First-principles data

otherwise clean GaP(001)-(2×4) with mixed dimers, reaction H2(g) + Cl* → H* + HCl(g) (exchange with a surface group; the molecule's H atom bonds to the surface group's Cl atom, and the rest of the molecule stays on the surface) at a surface Ga atom, a neighbouring P bears H, 2.36 nm² cell; r²SCAN+rVV10 (remark: not checked against measurements); adsorption energy before reaction (negative if bound) -0.04 eV; reaction energy (from the separated reactants to the separated products) 1.13 eV; reaction energy (from the separated reactants to the adsorbed products, before desorption) 0.82 eV; desorption energy of the gaseous product 0.31 eV
bulk crystalline AlF3 (space group R-3c), etch reaction AlF3(s) + 3 Hdmae(g) → Al(dmae)3(g) + 3 HF(g) (dmae = 2-dimethylaminoethoxide); HSE06-D3(BJ)//r²SCAN+rVV10 (remark: only r2SCAN+rVV10 has a lab check's verdict); overall reaction energy per atom removed 2.94 eV
hydroxylated (0001) surface of hexagonal La2O3 with 10.0 OH groups per nm², reaction O-H* + Si2Cl6 → O-Si(SiCl3)Cl2* + HCl (first ligand exchange; SiCl3 = trichlorosilyl), 1.20 nm² cell; HSE06-D3(BJ)//r²SCAN+rVV10 (remark: r2SCAN+rVV10 missed its lab check on barriers; a higher saddle may lie on the way; a lower path may exist; the products lie above the transition state; the saddle covers only part of the step; the saddle may be that of another motion); activation barrier (largest rise from a minimum to a saddle) 0.08 eV; transition-state energy (relative to the separated reactants) -2.97 eV
amorphous In-Ga-Zn oxide (In:Ga:Zn = 1:2:1), O atom (bonded to 1 In, 1 Ga and 1 Zn; 3.05 Å from the defect) at interstitial H (charge -1; as a hydroxyl; nearest metals Ga at 2.2 Å, Zn at 2.4 Å, Zn at 2.5 Å, Ga at 2.5 Å and Zn at 2.6 Å); r²SCAN (remark: not checked against measurements; a learned potential made the glass; metals trap two of the electrons, and in HSE06 such forms are almost never as stable as charge +1; includes a lasting rearrangement of the glass; without the cell's charged background, about 0.2 eV higher per unit of positive charge; with the core hole its sign may differ); initial-state O 1s binding-energy shift (relative to its element's mean in the defect-free film) -0.40 eV; initial-state O 1s binding-energy shift (relative to the same atom without the defect) -0.25 eV